Simulation summary

Formula & System & Method & Remark & d(N–N) at the saddle point for the bond being cleaved [Å] & Transition-state imaginary-mode wavenumber with immobile slab atoms, sign dropped [cm^-1] & net Bader charge on the adsorbate in the activated complex [e] & Zero-point energy correction to the forward activation energy [eV] \\
\hline
reaction N2* → 2 N* on Al/Cu-terminated θ-CuAl2(101) & - & rev-vdW-DF2 & - & 1.86 & 384 & -3.52 & -0.02 \\
N$_{2}$_ad → 2 N_ad on Pt(111) & - & rev-vdW-DF2 & - & 1.85 & 504 & -0.90 & -0.07 \\
the reaction N2H4* → 2 NH2* on Ir(211) precovered with 1.6 acac per nm² & 1.82 nm² cell, acac: acetylacetonate & rev-vdW-DF2 & the layer has a lower arrangement that the search missed; the layer rearranges into a higher form than its reference, and a lower one may exist; the search may have missed a lower arrangement of the layer & 1.88 & 372 & 0.07 & -0.11 \\
N$_{2}$H$_{4}$* → 2 NH$_{2}$* step on Ru(0001) bearing an adlayer of 9.8 CO/nm² & periodic surface cell of 1.02 square nanometres & rev-vdW-DF2 & - & 2.15 & 243 & -0.09 & -0.16 \\